According to r2SCAN+rVV10, lone ruthenium atom on a free-standing one-layer 1T-TiS₂ membrane with one missing S atom in the top face (remark: not checked against measurements) has a penetration barrier from above, relative to the landing site of 1.16 eV and a bottom-to-top penetration barrier (E_b) from the as-landed adsorbed state of 1.56 eV.
According to r2SCAN, an As dangling bond (backed by one As, one Ga and one In) with added F near the interface of Al2O3 on As-terminated In0.5Ga0.5As(001) (0.9 Å into the In0.5Ga0.5As from interface 1, the upper As-terminated (001) face of In0.5Ga0.5As against Al2O3) (remark: one site in one model; one charge is only metastable; a lower structure may be missing; the passivant doesn't stay bonded at the defect; the defect moves or rebonds away from this site; the same calculation in HSE06 missed its lab check) has a (0/-1) charge transition level above the VBM of In₀.₅Ga₀.₅As of -0.35 eV.